First-principles data

According to PBE0@PBE, In2GeSiO7 in Cm ((010)-plane biaxial strain: +2.4%, cell clamped out of plane) has a computed band gap of 4.29 eV.
At the DFT-r2SCAN level, ordered Sn0.25Si0.75 in Pmn21 (shear strain of +3.6% between the [010] and [100] directions) shows a computed band gap of 0.35 eV.
According to DFT (LDA), HfNb5CN5 in P3m1 (under 8 GPa) has a computed band gap of 0.00 eV.
According to DFT-HSE06, NaSb2NbO6 in P4mm has a computed band gap of 1.51 eV.
At the rev-vdW-DF2 level, SnSTe in P3m1 shows a computed band gap of 0.00 eV.
According to HSE06@PBE, AgLaTa2O7 in P4/mmm has a computed band gap of 3.33 eV.
According to DFT (LDA), GaBAsSb in R3m has a computed band gap of 0.55 eV.
At the r²SCAN+D3(BJ) level, mercurous bromide in I4/mmm (+1.6% uniaxial deformation along [100], cell otherwise fixed) shows a computed band gap of 2.26 eV.
At the GLLB-SC level, cubic rubidium lead bromide shows a computed band gap of 2.92 eV.
At the optB88-vdW level, β-silicon nitride in P63/m (under 1.5 GPa) shows a computed band gap of 4.38 eV. Measurements on Si3N4 (amorphous) at ambient pressure find a band gap of 5.0 eV (stoichiometric).
According to DFT-HSE06, TiSiC2 in P3m1 (+2% (0001) biaxial strain) has a computed band gap of 2.03 eV.
At the DFT-PBE level, TaVS5 in Pm (at 10 GPa) shows a computed band gap of 0.00 eV.